Simulation summary

Crystal & Symmetry & Case & Method & Remark & Result \\
\hline
CaSO4 & I41/a & - & r²SCAN & - & lattice constant a 4.855 Å; lattice constant c 11.60 Å \\
Ca2Cu2PAs & P-6m2 & neutral P vacancy, 24-atom cell & GGA-PBEsol & doubtful & density of states within about 0.4 eV of the Fermi level 0.294 states/eV per atom \\
Pd$_{2}$In & Pnma & (001) slab, 4.1 Å slab & HSE & - & density of states within about 0.2 eV of the Fermi level 0.360 states/eV per atom \\
Zr3Fe2Rh & - & (110) film, about 9 Å thick ({110} on the underlying cubic axes), with Ni for the outermost Fe & GGA-PBEsol & - & work function 3.81 eV \\